First-principles data

rev-vdW-DF2 run on TaMo2S5Te (P3m1) finished: lowest optical phonon at the zone centre (negative if imaginary) = 20.76 cm⁻¹
PBEsol run on Na2SnMoN4 (I-4) finished: lowest optical phonon at the zone centre (negative if imaginary) = 141.1 cm⁻¹, mean electronic relative permittivity = 5.724, long-wavelength refractive index (mean over directions) = 2.393
PET-OMAD-S (machine-learned potential) run on MgHg2Pb2Se5 (I-4m2) finished: lowest optical phonon at the zone centre (negative if imaginary) = -28.88 cm⁻¹
PBEsol run on NiCo2Al3 (I4/mmm) finished: lowest optical phonon at the zone centre (negative if imaginary) = 159.8 cm⁻¹
PBEsol run on Ir2In5 (C2/c) finished: lowest optical phonon at the zone centre (negative if imaginary) = 50.37 cm⁻¹
SevenNet-l3i5+D3(BJ) (machine-learned potential) run on SrAl2O4 (strontium aluminate) (P21/m) finished: lowest optical phonon at the zone centre (negative if imaginary) = 118.3 cm⁻¹
Stillinger-Weber (force field) run on HgCd3S3Te (R3m) finished: lowest optical phonon at the zone centre (negative if imaginary) = 41.15 cm⁻¹
PET-OMat-S (machine-learned potential) run on MgCu3S2TeSe (Pm) finished: lowest optical phonon at the zone centre (negative if imaginary) = 43.70 cm⁻¹
r2SCAN+rVV10 run on C6H8Cl2N2Ni (P2/c), at 1.5 GPa finished: lowest optical phonon at the zone centre (negative if imaginary) = 18.91 cm⁻¹
PET-MAD-S 1.6 (machine-learned potential) run on TiGaPt10P2 (I4/mmm) finished: lowest optical phonon at the zone centre (negative if imaginary) = 47.48 cm⁻¹
PBEsol run on CoPd2 (Immm) finished: lowest optical phonon at the zone centre (negative if imaginary) = 136.3 cm⁻¹
SevenNet-l3i5 (machine-learned potential) run on LiSr2AgO4 (P4/mmm) finished: lowest optical phonon at the zone centre (negative if imaginary) = 86.48 cm⁻¹
SevenNet-l3i5 (machine-learned potential) run on Ba3Fe2GeO9 (P-3m1) finished: lowest optical phonon at the zone centre (negative if imaginary) = 101.3 cm⁻¹
PET-MAD-S 1.6 (machine-learned potential) run on NbVIr10 (C2/m) finished: lowest optical phonon at the zone centre (negative if imaginary) = 80.84 cm⁻¹
LDA run on Ba2Cu2BiSb (P-4m2) finished: lowest optical phonon at the zone centre (negative if imaginary) = -26.88 cm⁻¹
SevenNet-l3i5 (machine-learned potential) run on Ag2AuIn4 (C2/m) (remark: doubtful: it relaxed to a cell whose proportions differ from the given one's by over 8%) finished: lowest optical phonon at the zone centre (negative if imaginary) = 40.26 cm⁻¹
PBEsol run on MgBi2O6 (C2/m) finished: lowest optical phonon at the zone centre (negative if imaginary) = -115.3 cm⁻¹, reflectance at 589 nm = 23.25 %, extinction coefficient at 589 nm = 0.714, refractive index at 193 nm = 2.300, onset of strong absorption (10 per μm) = 1.730 eV
HSE12s run on TiZnGa (P63/mmc) finished: lowest optical phonon at the zone centre (negative if imaginary) = 76.70 cm⁻¹
PET-OMat-S (machine-learned potential) run on HfTa2WC3 (R3m) finished: lowest optical phonon at the zone centre (negative if imaginary) = 71.37 cm⁻¹
PBEsol run on MoRuCu (I4mm) finished: lowest optical phonon at the zone centre (negative if imaginary) = 172.9 cm⁻¹
PET-OMat-S (machine-learned potential) run on SrCoS2 (P4/nmm) finished: lowest optical phonon at the zone centre (negative if imaginary) = 57.99 cm⁻¹
PBEsol run on Ca2Ni3CuGaSi (P3m1) finished: lowest optical phonon at the zone centre (negative if imaginary) = 51.75 cm⁻¹
SevenNet-0 (machine-learned potential) run on Ti2Ta3Hf3 (Immm) finished: lowest optical phonon at the zone centre (negative if imaginary) = 27.41 cm⁻¹
LDA run on CaZn2O3 (Immm) finished: lowest optical phonon at the zone centre (negative if imaginary) = -123.8 cm⁻¹